- BeTiIrGa intermetallic (#216): HLE16 n$_{e}$ − n$_{o}$ 0.000
- zinc-blende CdS: DFT (PBEsol) n$_{e}$ − n$_{o}$ 0.000 [measured: CdS (P63mc): size of the birefringence = 0.014 (single crystal, at 550 nm)]